{"formula": "hydroxylated m-HfO₂(-111) termination (per nm²: 2.3 terminal OH, 2.3 μ-OH, 2.3 H₂O)", "case": "surface Hf atom (bonded to 6 O, and to Cl of the adsorbate; 2.4 Å below the adsorbate-free surface's top heavy atom) beside reacted HCl (split into Cl (on Hf) and H (on O)), surface coverage 0.76 nm⁻²", "xc": "r²SCAN+rVV10", "remark": "other products may be lower", "min. Hf-O bond distance [Å]": 2.05, "largest bond length d(Hf–O) [Å]": 2.17, "d(Hf–Cl_ads) [Å]": 2.67}